DFT results

r2SCAN+U shifted to the HSE06 gap gives CsCrTiF6 [C2] a direct optical absorption onset E_onset at 1 μm⁻¹ of 2.99 eV, a calculated absorption edge offset above E_g of 0.02 eV, a direct optical absorption onset E_onset at 10 μm⁻¹ of 3.16 eV, a direct optical absorption coefficient α at λ = 589 nm of 0.00 per μm and an ideal solar cell efficiency η (thickness L = 0.5 μm, direct absorption) of 3.8 %. r2SCAN+U shifted to the HSE06 gap predicts that VSc2CaO6 [P1] has a direct optical absorption onset E_onset at 1 μm⁻¹ of 3.13 eV, a calculated absorption edge offset above E_g of 0.09 eV, a direct optical absorption onset E_onset at 10 μm⁻¹ of 4.70 eV, a direct optical absorption coefficient α at λ = 589 nm of 0.00 per μm and an ideal solar cell efficiency η (thickness L = 0.5 μm, direct absorption) of 1.8 %. r2SCAN+rVV10 shifted to the HSE06 gap predicts that SrKAsCl6 [P312] has a direct optical absorption onset E_onset at 1 μm⁻¹ of 4.53 eV, a calculated absorption edge offset above E_g of 0.08 eV, a direct optical absorption onset E_onset at 10 μm⁻¹ of 4.59 eV, a direct optical absorption coefficient α at λ = 589 nm of 0.00 per μm and an ideal solar cell efficiency η (thickness L = 0.5 μm, direct absorption) of 0.0 %. r2SCAN shifted to the HSE06 gap predicts that BeNa6O4 [P63mc] has a direct optical absorption onset E_onset at 1 μm⁻¹ of 3.69 eV, a calculated absorption edge offset above E_g of 0.05 eV, a direct optical absorption onset E_onset at 10 μm⁻¹ of 4.07 eV, a direct optical absorption coefficient α at λ = 589 nm of 0.00 per μm and an ideal solar cell efficiency η (thickness L = 0.5 μm, direct absorption) of 0.6 %. r2SCAN shifted to the HSE06 gap gives rutile-type SiO2 a direct optical absorption onset E_onset at 1 μm⁻¹ of 8.55 eV, a calculated absorption edge offset above E_g of 0.89 eV, a direct optical absorption onset E_onset at 10 μm⁻¹ of 9.95 eV, a direct optical absorption coefficient α at λ = 589 nm of 0.00 per μm and an ideal solar cell efficiency η (thickness L = 0.5 μm, direct absorption) of 0.0 %. r2SCAN shifted to the HSE06 gap predicts that OsCsC3O3Cl3 [P21/c] has a direct optical absorption onset E_onset at 1 μm⁻¹ of 5.09 eV, a calculated absorption edge offset above E_g of 0.00 eV, a direct optical absorption onset E_onset at 10 μm⁻¹ of 5.14 eV, a direct optical absorption coefficient α at λ = 589 nm of 0.00 per μm and an ideal solar cell efficiency η (thickness L = 0.5 μm, direct absorption) of 0.0 %. r2SCAN+rVV10 shifted to the HSE06 gap predicts that SmO2H2Br [P21/m] (remark: 4f levels left out) has a direct optical absorption onset E_onset at 1 μm⁻¹ of 6.20 eV, a calculated absorption edge offset above E_g of 0.81 eV, a direct optical absorption onset E_onset at 10 μm⁻¹ of 6.48 eV, a direct optical absorption coefficient α at λ = 589 nm of 0.00 per μm and an ideal solar cell efficiency η (thickness L = 0.5 μm, direct absorption) of 0.0 %. r2SCAN+rVV10 shifted to the HSE06 gap gives GaLiNa2I4 [P2/m] a direct optical absorption onset E_onset at 1 μm⁻¹ of 3.63 eV, a calculated absorption edge offset above E_g of 0.15 eV, a direct optical absorption onset E_onset at 10 μm⁻¹ of 4.01 eV, a direct optical absorption coefficient α at λ = 589 nm of 0.00 per μm and an ideal solar cell efficiency η (thickness L = 0.5 μm, direct absorption) of 0.8 %. r2SCAN shifted to the HSE06 gap gives MgTeO4 [P2/c] a direct optical absorption onset E_onset at 1 μm⁻¹ of 3.81 eV, a calculated absorption edge offset above E_g of 0.20 eV, a direct optical absorption onset E_onset at 10 μm⁻¹ of 4.72 eV, a direct optical absorption coefficient α at λ = 589 nm of 0.00 per μm and an ideal solar cell efficiency η (thickness L = 0.5 μm, direct absorption) of 0.3 %. r2SCAN+U shifted to the HSE06 gap gives KFeCr2O8 [C2/m] a direct optical absorption onset E_onset at 1 μm⁻¹ of 3.33 eV, a calculated absorption edge offset above E_g of 0.18 eV, a direct optical absorption onset E_onset at 10 μm⁻¹ of 3.43 eV, a direct optical absorption coefficient α at λ = 589 nm of 0.00 per μm and an ideal solar cell efficiency η (thickness L = 0.5 μm, direct absorption) of 2.3 %. r2SCAN shifted to the HSE06 gap predicts that BeK3F5 [I4/mcm] has a direct optical absorption onset E_onset at 1 μm⁻¹ of 8.74 eV, a calculated absorption edge offset above E_g of 0.10 eV, a direct optical absorption onset E_onset at 10 μm⁻¹ of 10.41 eV, a direct optical absorption coefficient α at λ = 589 nm of 0.00 per μm and an ideal solar cell efficiency η (thickness L = 0.5 μm, direct absorption) of 0.0 %. r2SCAN shifted to the HSE06 gap gives PuLiRbO3 [P21/m] a direct optical absorption onset E_onset at 1 μm⁻¹ of 2.88 eV, a calculated absorption edge offset above E_g of 0.21 eV, a direct optical absorption onset E_onset at 10 μm⁻¹ of 3.40 eV, a direct optical absorption coefficient α at λ = 589 nm of 0.00 per μm and an ideal solar cell efficiency η (thickness L = 0.5 μm, direct absorption) of 5.5 %. r2SCAN+rVV10 shifted to the HSE06 gap gives Cd2K3Cl7 [I4/mmm] a direct optical absorption onset E_onset at 1 μm⁻¹ of 4.56 eV, a calculated absorption edge offset above E_g of 0.61 eV, a direct optical absorption onset E_onset at 10 μm⁻¹ of 6.07 eV, a direct optical absorption coefficient α at λ = 589 nm of 0.00 per μm and an ideal solar cell efficiency η (thickness L = 0.5 μm, direct absorption) of 0.0 %. r2SCAN+U shifted to the HSE06 gap predicts that Cs3Sr2UO6 [C2/m] has a direct optical absorption onset E_onset at 1 μm⁻¹ of 3.93 eV, a calculated absorption edge offset above E_g of 0.99 eV, a direct optical absorption onset E_onset at 10 μm⁻¹ of 5.46 eV, a direct optical absorption coefficient α at λ = 589 nm of 0.00 per μm and an ideal solar cell efficiency η (thickness L = 0.5 μm, direct absorption) of 1.2 %. r2SCAN shifted to the HSE06 gap gives BiK5O5 [C2/c] a direct optical absorption onset E_onset at 1 μm⁻¹ of 3.34 eV, a calculated absorption edge offset above E_g of 0.30 eV, a direct optical absorption onset E_onset at 10 μm⁻¹ of 3.84 eV, a direct optical absorption coefficient α at λ = 589 nm of 0.00 per μm and an ideal solar cell efficiency η (thickness L = 0.5 μm, direct absorption) of 1.9 %. r2SCAN+rVV10 shifted to the HSE06 gap predicts that CdCuKS2 [P2/c] has a direct optical absorption onset E_onset at 1 μm⁻¹ of 3.97 eV, a calculated absorption edge offset above E_g of 0.77 eV, a direct optical absorption onset E_onset at 10 μm⁻¹ of 4.24 eV, a direct optical absorption coefficient α at λ = 589 nm of 0.00 per μm and an ideal solar cell efficiency η (thickness L = 0.5 μm, direct absorption) of 0.1 %. r2SCAN+rVV10 shifted to the HSE06 gap predicts that MgCa2I6 [P-31m] has a direct optical absorption onset E_onset at 1 μm⁻¹ of 4.64 eV, a calculated absorption edge offset above E_g of 0.29 eV, a direct optical absorption onset E_onset at 10 μm⁻¹ of 5.07 eV, a direct optical absorption coefficient α at λ = 589 nm of 0.00 per μm and an ideal solar cell efficiency η (thickness L = 0.5 μm, direct absorption) of 0.0 %. r2SCAN+U+rVV10 shifted to the HSE06 gap gives V6O5F19 [Cm] a direct optical absorption onset E_onset at 1 μm⁻¹ of 4.03 eV, a calculated absorption edge offset above E_g of 0.46 eV, a direct optical absorption onset E_onset at 10 μm⁻¹ of 4.09 eV, a direct optical absorption coefficient α at λ = 589 nm of 0.00 per μm and an ideal solar cell efficiency η (thickness L = 0.5 μm, direct absorption) of 0.1 %. r2SCAN shifted to the HSE06 gap predicts that M-NbDyO4 (remark: 4f levels left out) has a direct optical absorption onset E_onset at 1 μm⁻¹ of 5.39 eV, a calculated absorption edge offset above E_g of 0.14 eV, a direct optical absorption onset E_onset at 10 μm⁻¹ of 5.68 eV, a direct optical absorption coefficient α at λ = 589 nm of 0.00 per μm and an ideal solar cell efficiency η (thickness L = 0.5 μm, direct absorption) of 0.0 %. r2SCAN+rVV10 shifted to the HSE06 gap gives AcHBr2 [P63/mmc] a direct optical absorption onset E_onset at 1 μm⁻¹ of 5.51 eV, a calculated absorption edge offset above E_g of 0.20 eV, a direct optical absorption onset E_onset at 10 μm⁻¹ of 5.66 eV, a direct optical absorption coefficient α at λ = 589 nm of 0.00 per μm and an ideal solar cell efficiency η (thickness L = 0.5 μm, direct absorption) of 0.0 %. r2SCAN+rVV10 shifted to the HSE06 gap predicts that LiInCl4 [C2/m] has a direct optical absorption onset E_onset at 1 μm⁻¹ of 4.75 eV, a calculated absorption edge offset above E_g of 0.19 eV, a direct optical absorption onset E_onset at 10 μm⁻¹ of 5.55 eV, a direct optical absorption coefficient α at λ = 589 nm of 0.00 per μm and an ideal solar cell efficiency η (thickness L = 0.5 μm, direct absorption) of 0.0 %. r2SCAN+U+rVV10 shifted to the HSE06 gap predicts that MnMg3Br8 [R-3m] has a direct optical absorption onset E_onset at 1 μm⁻¹ of 5.56 eV, a calculated absorption edge offset above E_g of 0.73 eV, a direct optical absorption onset E_onset at 10 μm⁻¹ of 5.88 eV, a direct optical absorption coefficient α at λ = 589 nm of 0.00 per μm and an ideal solar cell efficiency η (thickness L = 0.5 μm, direct absorption) of 0.0 %. r2SCAN+rVV10 shifted to the HSE06 gap gives BiTbI6 [C2] (remark: 4f levels left out) a direct optical absorption onset E_onset at 1 μm⁻¹ of 3.68 eV, a calculated absorption edge offset above E_g of 0.20 eV, a direct optical absorption onset E_onset at 10 μm⁻¹ of 3.75 eV, a direct optical absorption coefficient α at λ = 589 nm of 0.00 per μm and an ideal solar cell efficiency η (thickness L = 0.5 μm, direct absorption) of 0.6 %. r2SCAN shifted to the HSE06 gap + SOC gives NaYI4 [P2/m] a direct optical absorption onset E_onset at 1 μm⁻¹ of 3.19 eV, a calculated absorption edge offset above E_g of 0.27 eV, a direct optical absorption onset E_onset at 10 μm⁻¹ of 4.14 eV, a direct optical absorption coefficient α at λ = 589 nm of 0.00 per μm and an ideal solar cell efficiency η (thickness L = 0.5 μm, direct absorption) of 2.7 %. r2SCAN+U shifted to the HSE06 gap gives NiTeO3 [Pnma] a direct optical absorption onset E_onset at 1 μm⁻¹ of 3.93 eV, a calculated absorption edge offset above E_g of 0.13 eV, a direct optical absorption onset E_onset at 10 μm⁻¹ of 4.26 eV, a direct optical absorption coefficient α at λ = 589 nm of 0.00 per μm and an ideal solar cell efficiency η (thickness L = 0.5 μm, direct absorption) of 0.1 %. r2SCAN+rVV10 shifted to the HSE06 gap gives InTlRb2Br4 [P2/m] a direct optical absorption onset E_onset at 1 μm⁻¹ of 3.71 eV, a calculated absorption edge offset above E_g of 0.27 eV, a direct optical absorption onset E_onset at 10 μm⁻¹ of 4.23 eV, a direct optical absorption coefficient α at λ = 589 nm of 0.00 per μm and an ideal solar cell efficiency η (thickness L = 0.5 μm, direct absorption) of 0.7 %. r2SCAN+rVV10 shifted to the HSE06 gap predicts that Tl5CsBr6 [C2/m] has a direct optical absorption onset E_onset at 1 μm⁻¹ of 3.40 eV, a calculated absorption edge offset above E_g of 0.09 eV, a direct optical absorption onset E_onset at 10 μm⁻¹ of 4.01 eV, a direct optical absorption coefficient α at λ = 589 nm of 0.00 per μm and an ideal solar cell efficiency η (thickness L = 0.5 μm, direct absorption) of 1.7 %. r2SCAN shifted to the HSE06 gap predicts that MgAg2F8 [P21/c] has a direct optical absorption onset E_onset at 1 μm⁻¹ of 3.32 eV, a calculated absorption edge offset above E_g of 0.13 eV, a direct optical absorption onset E_onset at 10 μm⁻¹ of 4.22 eV, a direct optical absorption coefficient α at λ = 589 nm of 0.00 per μm and an ideal solar cell efficiency η (thickness L = 0.5 μm, direct absorption) of 2.1 %. r2SCAN shifted to the HSE06 gap gives Nb2Mg2O7 [C2/m] a direct optical absorption onset E_onset at 1 μm⁻¹ of 5.25 eV, a calculated absorption edge offset above E_g of 0.27 eV, a direct optical absorption onset E_onset at 10 μm⁻¹ of 5.55 eV, a direct optical absorption coefficient α at λ = 589 nm of 0.00 per μm and an ideal solar cell efficiency η (thickness L = 0.5 μm, direct absorption) of 0.0 %. r2SCAN+rVV10 shifted to the HSE06 gap predicts that InRb5I6 [C2/m] has a direct optical absorption onset E_onset at 1 μm⁻¹ of 4.14 eV, a calculated absorption edge offset above E_g of 0.02 eV, a direct optical absorption onset E_onset at 10 μm⁻¹ of 4.28 eV, a direct optical absorption coefficient α at λ = 589 nm of 0.00 per μm and an ideal solar cell efficiency η (thickness L = 0.5 μm, direct absorption) of 0.0 %. r2SCAN+U shifted to the HSE06 gap predicts that CeLaK2O4 [P2/m] has a direct optical absorption onset E_onset at 1 μm⁻¹ of 2.96 eV, a calculated absorption edge offset above E_g of 0.17 eV, a direct optical absorption onset E_onset at 10 μm⁻¹ of 6.09 eV, a direct optical absorption coefficient α at λ = 589 nm of 0.00 per μm and an ideal solar cell efficiency η (thickness L = 0.5 μm, direct absorption) of 4.8 %. r2SCAN+rVV10 shifted to the HSE06 gap gives SO2 [Aea2] a direct optical absorption onset E_onset at 1 μm⁻¹ of 4.87 eV, a calculated absorption edge offset above E_g of 0.78 eV, a direct optical absorption onset E_onset at 10 μm⁻¹ of 5.03 eV, a direct optical absorption coefficient α at λ = 589 nm of 0.00 per μm and an ideal solar cell efficiency η (thickness L = 0.5 μm, direct absorption) of 0.0 %.